Calculated properties

We ran CCSD(T)//ωB97X-D3(BJ) on the electron-induced loss of a singly charged bromine cation from gas-phase CH2Br2 leaving neutral CH2Br and 2 free electrons and found that its Eth (thermochemical, 0 K) is 14.39 eV.
When the Σ39 (752)[-111] symmetric tilt grain boundary in fcc Cu is calculated with r²SCAN, the minimum Cu-Cu internuclear distance is 2.25 Å.
When the reaction Rh(acac)(CO)2* + O* → Rh(CO)2* + CH3C(O)2CHC(CH3)O* on Rh(111) (acac: acetylacetonate) is calculated with rev-vdW-DF2 (remark: this method puts whole depositions too far uphill), the reaction energy with each species adsorbed separately is 1.10 eV.
When the reaction Mo(PhEt)* → Mo(cyclo[C(CHCH3)CHCHCHCHCH])* + H* on Mo(321) (PhEt: ethylbenzene) is calculated with rev-vdW-DF2 (remark: this method puts whole depositions too far uphill), the reaction energy with each species adsorbed separately is -0.58 eV.
When tricarbonyl(trimethylenemethane)ruthenium adsorbed on a full inhibitor layer of (dimethylamino)trimethylsilane (bound by SiMe3(NMe2) + H* → SiC3H9* + C2H7N; 2.5 per nm²) on native-oxide model for ruthenium consisting of a disordered RuO2 layer on Ru(0001) with 3.8 OH per square nanometre (simulation cell cross-section 1.57 nm²) is calculated with optB88-vdW//r2SCAN+rVV10 (remark: not checked against measurements; its electronic state is in doubt; one patch of a glass that a learned potential made), the molecular ΔE_ads (negative for binding) is -0.67 eV.
When the reaction MoOCl4* + Si* → MoOCl3* + SiCl* on Mo/Si-terminated tetragonal MoSi2(110) is calculated with rev-vdW-DF2 (remark: this method puts whole depositions too far uphill), the reaction energy with each species adsorbed separately is -0.33 eV.
We ran HSE on a B dopant on an O site in Si2ON2 (disilicon dinitride oxide) (space group Cmc21, no. 36) and found that its zero-phonon transition energy for hole capture by the q = -1 defect is 3.68 eV, its relaxation energy for hole capture in charge state -1 is 0.91 eV, its average vibrational quantum for hole capture by a center of charge -1 is 79 meV, its lower bound on the Huang–Rhys factor S for hole capture in charge state -1 is 11.6, its classical barrier ΔEb for non-radiative hole capture in the -1 charge state is 2.09 eV and its free-to-bound emission peak (radiative hole capture, initial q = -1) is 2.76 eV.
We ran r2SCAN molecular dynamics on a recoiling Al atom in AlN (space group P63mc) (wurtzite structure, bonded to 4 N, 192-atom cell at 0 K, kicked along [-0.51 0.89 -0.38 -1], 42° from pointing at a bonded neighbour, on a line that passes 0.5 Å from the N atom 4.3 Å ahead) and found that its highest kinetic energy reached by any atom except the primary knock-on atom after a recoil of 11.9 eV is 1.5 eV, its highest kinetic energy reached by any atom except the primary knock-on atom after a recoil of 14.3 eV is 1.8 eV, its highest kinetic energy reached by any atom except the primary knock-on atom after a recoil of 17.2 eV is 2.1 eV, its highest kinetic energy reached by any atom except the primary knock-on atom after a recoil of 20.6 eV is 2.4 eV, its highest kinetic energy reached by any atom except the primary knock-on atom after a recoil of 24.8 eV is 2.9 eV and its highest kinetic energy reached by any atom except the primary knock-on atom after a recoil of 29.7 eV is 3.5 eV.
We ran LC-ωPBE-D3(BJ)/SMD//B3LYP-D4 on the aqueous cleavage of the Si-O bond of Si(CH2SiH3)(OH)2-OSiH3 (a cluster model of a low-k film or a silane's monolayer) by HF2⁻ (microsolvated by 3 extra waters, 1 mol/L etchant, associative route) (remark: this method missed its lab check; a lower path may exist) and found that its largest free energy barrier at 25 °C measured from the reactants or any preceding minimum is 80.2 kJ/mol and its log10 of the reaction rate per bond in 1/s from the Eyring equation at 25 °C with 1 M etchant is -1.3.
We ran ωB97M-V//ωB97X-D3(BJ) on gaseous IrOBr3 (name: tribromooxoiridium) and found that its spin multiplicity of the ground state is 1.
We ran ωB97M(2) with measured sublimation enthalpies and rev-vdW-DF2's formation energy of the solid on the reaction Ni(CH2CHCH2)2(g) + AlI3(g) → NiAl(s) + 3 C2H2(g) + 1/2 H2(g) + 3 HI(g) (remark: the same calculation in ωB97M-V missed its lab check) and found that its reaction enthalpy at 298 K is 8.01 eV.
We ran DD-RSH-CAM on a Bi dopant on a B site in hexagonal boron nitride and found that its highest stable charge state is 1 e and its q_min (lowest stable charge state) is -2 e.
When a C vacancy near the interface of SiO2 on 4H-SiC(11-20) (0.8 Å into the 4H-SiC from interface 2, at a site bonded to 1 O + 3 Si, Fermi level at the VBM of 4H-SiC, against graphite) is calculated with r²SCAN (remark: one site in one model; not converged with the cell's size; an unsure charge correction; not checked against measurements), the defect formation energy E_f for q = -4 is 9.53 eV.
When aqueous-phase Si–C bond cleavage by H2O in a Si(OH)2F-CH3 cluster model of low-k organosilicate glass (3 additional explicit water molecules, pure water, direct pathway without an adduct) is calculated with LC-ωPBE-D3(BJ)/SMD//B3LYP-D4 (remark: this method missed its lab check), the Gibbs free energy of association of the separated reactants into the reactant complex at 25 °C is 9.9 kJ/mol, the Gibbs energy of the transition state relative to the separated reactants (Si-O forms, Si-C breaks and 3 H transfers, 25 °C) is 184.3 kJ/mol and the ΔGPC relative to isolated reactants (T = 25 °C) is -69.2 kJ/mol.
When an O atom (neighbours Ga at 1.84 Å (which has 3 O), In at 2.21 Å (5 O), In at 2.32 Å (6 O), In at 2.37 Å (5 O); 2.76 Å from the defect) at an O vacancy (charge +1; the missing O was bonded to 3 In and 1 Ga; nearest metals Ga at 1.8 Å, In at 2.3 Å, In at 2.4 Å, In at 3.2 Å and In at 3.7 Å) in amorphous In-Ga-O with In:Ga = 3:1 is calculated with HSE06 on r2SCAN geometries (remark: a learned potential made the glass; it may ionize in a larger cell; this form is never the stable one in HSE06), the s contribution to the local spin moment in the PAW sphere is 0.006 electrons and the α minus β p-electron population in the atom's PAW sphere is 0.039 electrons.
When the reaction O-H* + HfCp2Cl2 → O-Hf(C5H5)Cl2* + CpH (HfCp2Cl2 = dichlorobis(cyclopentadienyl)hafnium) on Cu2O(100) with 5.6 bridging OH per nm² (a model of copper's native oxide) (1.43 nm² cell) is calculated with r2SCAN+rVV10, the H–C separation at the saddle point for the bond that forms is 1.35 Å, the Hf–O separation at the saddle point for the bond that forms is 2.04 Å, the O–H separation at the saddle point for the bond that breaks is 1.43 Å and the TS imaginary frequency (lower bound) is 1207 cm-1.
When a free-standing (010) film of 5 cation layers cut from antipolar orthorhombic (Pbca) Hf0.5Zr0.5O2 (indexed on a 10.0 × 5.2 × 5.1 Å cell, Hf and Zr in alternate planes, bare) is calculated with r2SCAN+rVV10 (remark: not checked against measurements), the average bond length d_avg in cation layer 1 counted from the side where the vacuum level is higher is 2.051 Å, the average bond length d_avg in cation layer 2 counted from the side where the vacuum level is higher is 2.132 Å, the average bond length d_avg in cation layer 3 counted from the side where the vacuum level is higher is 2.140 Å, the average bond length d_avg in cation layer 4 counted from the side where the vacuum level is higher is 2.131 Å and the average bond length d_avg in cation layer 5 counted from the side where the vacuum level is higher is 2.062 Å.
We ran HSE06 on r2SCAN geometries on an O atom (bonded to 4 Zn; 3.35 Å from the defect) at an O vacancy (charge +2; the missing O was bonded to 1 Ga and 2 Zn; nearest metals Zn at 2.3 Å, Zn at 2.6 Å, Zn at 2.7 Å, Zn at 2.7 Å and Ga at 3.1 Å) in amorphous Ga-Zn-O with Ga:Zn = 1:5 (remark: such values missed their lab check; a learned potential made the glass; includes a lasting rearrangement of the glass) and found that its ¹⁷O quadrupolar coupling constant C_Q is 2.54 MHz.
When In/1H-MoSe2 monolayer with one upper-face Se monovacancy (one In atom, no substrate) (as adsorbed, bottom-side approach) is calculated with r2SCAN+rVV10, the Bader charge on the In atom is 0.66 e, the Hirshfeld spin moment of In is 0.01 Bohr magnetons, the total magnetic moment is 1 Bohr magnetons and the minimum In–Se distance is 2.94 Å.
When the 24 In atoms in reduced-density amorphous InGaZnO4 (ρ = 4.75 g cm⁻³) (pristine, quenched model 3) is calculated with r2SCAN with semicore states (remark: such values missed their lab check, which had only other elements; a learned potential made the glass), the mean absolute ¹¹⁵In quadrupolar coupling constant C_Q over all sites is 225 MHz, the mean absolute ¹¹⁵In quadrupolar coupling constant C_Q over the 3 sites coordinated by 4 O atoms is 323 MHz, the mean absolute ¹¹⁵In quadrupolar coupling constant C_Q over the 17 sites coordinated by 5 O atoms is 213 MHz and the mean absolute ¹¹⁵In quadrupolar coupling constant C_Q over the 4 sites coordinated by 6 O atoms is 207 MHz.
When SiOC(CH3)(CHC(CH3)(O)) on Ir(111) is calculated with rev-vdW-DF2, the d_min(O–Ir), adsorbate O to surface Ir is 2.10 Å, the d_min(C–Ir), adsorbate C to surface Ir is 2.17 Å, the d_min(Si–Ir), adsorbate Si to surface Ir is 2.30 Å, the d_max(C-C) within the adsorbate is 1.52 Å, the longest C-O bond length in the adsorbate is 1.48 Å and the adsorbate O–Si bond length is 1.66 Å.
When the I1 stacking fault on (0001) in Re (rhenium) (space group P63/mmc, no. 194) (2% biaxial compressive strain in the plane) is calculated with RPBE on r2SCAN geometries (remark: not checked against measurements), the fault energy per unit area is 66.4 mJ/m².
When the first transition state in the aqueous cleavage of the Si-N bond of Si(NH2)2F-NHSiH3 (a cluster model of silicon nitride) by water (1 further explicit water, in pure water, associative path; at this point: Si-O forms and 2 H transfers) is calculated with B3LYP-D4/C-PCM, the interatomic distance r(Si-N) for the bond to the departing group is 1.724 Å, the magnitude of the imaginary frequency ν‡ is 1090 cm-1, the silicon–oxygen separation along the forming bond is 2.015 Å and the angle between the incoming and leaving groups at the reaction center is 85 °.
When an In atom (bonded to 5 O; to 6 O without the defect; 2.82 Å from the defect) at an O vacancy (charge 0; the missing O was bonded to 1 In, 2 Ga and 1 Zn; nearest metals Ga at 1.6 Å, Ga at 1.7 Å, Zn at 1.8 Å, In at 2.8 Å and Ga at 3.2 Å) in amorphous In-Ga-Zn oxide (In:Ga:Zn = 1:3:6) is calculated with LAK on r2SCAN geometries (remark: such values missed their lab check, which had only other elements; a learned potential made the glass; the sign means little, as η is near 1), the ¹¹⁵In quadrupole coupling C_Q (eQV_zz/h) is -333 MHz.